Crystal	Space group	Case	Theory	Remark	Result	experiment
Co2Pd2N	P4/mmm	-	PET-OMat-S (machine-learned potential)	doubtful: the cell and its end members may not have kept one structure	excess enthalpy over a mechanical mixture of Pm-3m Co4N and Pm-3m Pd4N -27.81 meV atom⁻¹	-
In4GaBP3As3	Cm	-	LDA	-	formation energy from the elements -0.13 eV atom⁻¹	-
InGa3Se3S	P3m1	neutral Ga interstitial, 32-atom cell, from the pure elements	PBE+D3(BJ)	-	formation energy 1.51 eV	-
Si4GeC3	P-43m	Ga substituting for Si, 25% Ga	LDA	-	density of states within about 0.4 eV of the Fermi energy 0.230 states/eV per atom	-
Ta3SbO10	Pm	neutral O_i center, calculated in a cell of 28 atoms	HSE06@PBE	-	theoretical largest eigenvalue gap in the neighborhood of the Fermi level 3.687 eV; theoretical gap between the highest occupied and lowest unoccupied levels 3.687 eV	-
Zr2TiSiO8	I-4m2	-	PBE	-	atomic volume 11.9 A^3/atom	-
SrCo2P2	I4/mmm	(101) surface, 7.1 Å film	PBEsol	-	surface energy per unit area 1.28 J m-2	-
(010)-oriented TiIrSi2 surface	Pmc2_1	13.9 Å slab	r2SCAN	-	surface energy per unit area 1.63 J m-2	-
SnPbO2	P4/nmm	freestanding sheet, 3-layer-thick film	HSE06@PBE	doubtful	valence band maximum below the vacuum level 3.93 eV	-
SnAsSe3	R-3	freestanding sheet, number of layers: 1	PET-MAD-S 1.6 (machine-learned potential)	doubtful: it includes the strain energy of another functional's geometry	formation energy from the elements -0.13 eV atom⁻¹	-
WMo3S6Se2	P3m1	N_Se center (site 2 of 2), 25% N doping	PBE+D3(BJ)	-	a 3.159 Å; lattice parameter c 24.11 Å; mean distance between the dopant and its 3 nearest neighbours 2.049 Å; relative change in mean atomic volume -3.047 %	-
Zr3CN2	P-1	B substituting for C, 1 in 4	r2SCAN	-	density of states within about 0.4 eV of the Fermi energy 0.263 states/eV per atom	-
germanium (Ge)	-	Si_Ge center, substituted fraction x = 1/54	LDA	doubtful	substitution energy E_sub 0.05 eV	-
Rh2O3	R-3c	(0001) surface, 4.7 Å film	r2SCAN	-	workfunction 5.20 eV	-
rock-salt TiN	Fm-3m	(110) surface, 10.5 Å film	PBE	-	workfunction 3.15 eV	TiN (Fm-3m): work function = 3.75 eV
MoTaS2Se2	P-6m2	-	PBE	doubtful	density of states within about 0.4 eV of the Fermi energy 0.391 states/eV per atom	-
Bi3SbSe6	-	sheet	PBEsol	-	theoretical band gap 0.67 eV	-
HfZrN2Cl2	C2/m	freestanding sheet, 2-layer-thick film	PBE+D3(BJ)	-	hole effective mass (harmonic mean over directions) 1.910 m0	-
In2GaSb3	P3m1	-	RPBE	doubtful	density of states within about 0.4 eV of the Fermi energy 0.036 states/eV per atom	-
Mo2AlN3	R32	-	PBEsol	-	density of states within about 0.4 eV of the Fermi energy 0.228 states/eV per atom	-
Ag3Cu5O4	Cm	-	PBEsol	-	theoretical largest eigenvalue gap in the neighborhood of the Fermi level 0.314 eV; theoretical gap between the highest occupied and lowest unoccupied levels 0.314 eV	-
MoSeTe	Pmn21	-	PBE+D3(BJ)	-	a 3.367 Å; b 6.140 Å; lattice parameter c 12.72 Å; D_calc 7.643 g/cm3; average nearest-neighbour interatomic distance 2.602 Å; mean spacing of neighbouring layers 6.358 Å	-
tin (Sn)	Imma	(100) surface plane, 8.6 Å slab	PBEsol	doubtful: the k-mesh, or the interpolation on it, may be too coarse	density of states within about 0.2 eV of the Fermi energy 0.599 states/eV per atom	-
MgCdZn4O6	R3	-	PBE+D3(BJ)	-	hole effective mass (harmonic mean over directions) 0.493 m0	-